Computed values

rev-vdW-DF2 predicts that 4H-SnSe2 has a computed electronic band gap of 0.15 eV. In the lab, SnSe2 (phase not stated) shows a band gap of 1.0 eV (single crystal, indirect, forbidden transitions, optical absorption).

GGA-PBEsol predicts that 3C-AlN has a crystal density of 3.245 g/cm3, a mean distance to the closest neighbouring atom of 1.896 Å, a unit cell dimension a of 4.378 Å and an average distance between Al and its 4 nearest neighbours of 1.896 Å. Experimentally, AlN (F-43m) has a = 4.38 Å (zincblende, metastable polytype). Experimentally, AlN (wurtzite, P63mc) has a density of 3.26 g/cm³ (300 K).

MACE-MPA-0 (machine-learned potential) predicts that PtCoRuV (space group Pmmm, orthorhombic) has a polycrystalline shear modulus in the Voigt-Reuss-Hill approximation of 143.8 GPa, an isotropic Young's modulus in the Voigt–Reuss–Hill (VRH) scheme of 362.3 GPa, a highest Gamma-point phonon wavenumber of the calculated cell of 205.2 cm^-1, a Poisson's ratio from the Hill-averaged bulk and shear moduli of 0.260, a polycrystalline longitudinal sound velocity of 5.906 km s⁻¹ and a S-wave velocity of the polycrystalline material of 3.366 km s⁻¹.

EAM (force field) gives Co3Fe3Pd2Pt2 (space group Pmm2, orthorhombic) ((1,1) superlattice) a volume per atom of 12.6 Å^3/atom.

r²SCAN predicts that Nb4ScZrHf2 (space group Cmm2, orthorhombic) ((2,2) superlattice) has a volume per atom of 20.4 Å^3/atom.

r²SCAN gives BiAgSr (space group P6_3mc, hexagonal) a polycrystalline shear modulus in the Voigt-Reuss-Hill approximation of 24.05 GPa, an isotropic Young's modulus in the Voigt–Reuss–Hill (VRH) scheme of 59.06 GPa, an elastic stiffness c11 of 98.85 GPa, an elastic stiffness c12 of 40.72 GPa, an elastic stiffness c13 of 16.01 GPa and an elastic stiffness c33 of 35.34 GPa.

GGA-PBEsol gives CaSrNa2Sb2 (space group P-4m2, tetragonal) ((1,1) superlattice) an E_f of -0.76 eV/atom.

rMS-RPBEl gives SnPd4Ca2GeSi2 (space group P4mm, tetragonal) ((1,1) superlattice) (remark: doubtful: it includes the strain energy of another functional's geometry) an E_f of -0.73 eV/atom.

PET-OMat-S (machine-learned potential) gives InTi3Zr3Hf (space group P3m1, trigonal) ((2,2) superlattice) a polycrystalline shear modulus in the Voigt-Reuss-Hill approximation of 32.33 GPa, an isotropic Young's modulus in the Voigt–Reuss–Hill (VRH) scheme of 86.78 GPa, a Poisson's ratio from the Hill-averaged bulk and shear moduli of 0.342, a polycrystalline longitudinal sound velocity of 4.360 km s⁻¹, a S-wave velocity of the polycrystalline material of 2.136 km s⁻¹ and an elastic Debye temperature θ_D of 259.6 K.

GGA-PBEsol gives HfZrTi2Ge2 (space group P21/m) (2 + 2 superlattice) an average DOS within approximately ±0.4 eV of the Fermi level of 0.795 states/eV per atom.

r2SCAN+D3(BJ) predicts that CdCu2AuSc4 (space group R-3m, rhombohedral) has an average DOS within approximately ±0.4 eV of the Fermi level of 0.720 states/eV per atom.

r2SCAN-L gives Nb3Rh (space group Pm-3n) an average DOS within approximately ±0.4 eV of the Fermi level of 0.910 states/eV per atom.